Ge6Si5Sn (Pmm2), +1.5% axial strain in the [010] direction; DFT-PBEsol; volume: 22.6 Å³ per atom
NiZn2O3 (Cm); DFT-PBEsol (remark: not the ground state); volume: 11.6 Å³ per atom